Simulation summary

1. am-InGaZnO4, O atom (bonded to 1 In, 1 Ga and 1 Zn; 3.57 Å from the defect) at an O vacancy holding one H (charge +1; as H on metal; the missing O was bonded to 1 In, 1 Ga and 2 Zn; nearest metals Ga at 1.9 Å, Zn at 2.3 Å, Zn at 2.4 Å, In at 2.5 Å and Zn at 3.2 Å): r2SCAN (remark: such values missed their lab check; a learned potential made the glass; the sign means little, as η is near 1) nuclear quadrupole coupling constant C_Q of ¹⁷O 4.86 MHz, quadrupole asymmetry parameter η 0.94
2. non-crystalline In–Ga–Zn oxide with [In]:[Ga]:[Zn] = 2:1:1, O atom (bonded to 4 In; 2.87 Å from the defect) at an O vacancy (charge 0; the missing O was bonded to 3 In and 1 Ga; nearest metals In at 1.8 Å, Ga at 1.9 Å, In at 2.6 Å, In at 3.4 Å and In at 3.6 Å): HSE06 on r2SCAN geometries (remark: such values missed their lab check; a learned potential made the glass) nuclear quadrupole coupling constant C_Q of ¹⁷O 2.87 MHz
3. non-crystalline In–Ga–Zn oxide with [In]:[Ga]:[Zn] = 2:1:2, O atom (bonded to 3 In and 1 Zn; 3.77 Å from the defect) at interstitial H (charge -1; as a hydroxyl; nearest metals In at 2.6 Å, In at 2.6 Å, Zn at 2.7 Å, Zn at 2.8 Å and Zn at 3.0 Å): LAK on r2SCAN geometries (remark: such values missed their lab check; a learned potential made the glass; it may ionize in a larger cell; metals trap two of the electrons, and in HSE06 such forms are almost never as stable as charge +1; includes a lasting rearrangement of the glass) nuclear quadrupole coupling constant C_Q of ¹⁷O -1.87 MHz
4. amorphous In2O3, O atom (bonded to 4 In; 3.61 Å from the defect) at an O vacancy (charge +2; the missing O was bonded to 4 In; nearest metals In at 2.2 Å, In at 2.3 Å, In at 2.3 Å, In at 2.7 Å and In at 3.6 Å): r2SCAN (remark: such values missed their lab check; a learned potential made the glass; includes a lasting rearrangement of the glass) nuclear quadrupole coupling constant C_Q of ¹⁷O 2.01 MHz, quadrupole asymmetry parameter η 0.88
5. amorphous indium-zinc oxide (1:3 In:Zn), O atom (bonded to 4 Zn; 3.86 Å from the defect) at an O vacancy (charge +2; the missing O was bonded to 2 In and 2 Zn; nearest metals In at 1.6 Å, Zn at 2.8 Å, In at 2.8 Å, Zn at 3.2 Å and Zn at 3.2 Å): r2SCAN (remark: such values missed their lab check; a learned potential made the glass; includes a lasting rearrangement of the glass) nuclear quadrupole coupling constant C_Q of ¹⁷O -1.42 MHz, quadrupole asymmetry parameter η 0.28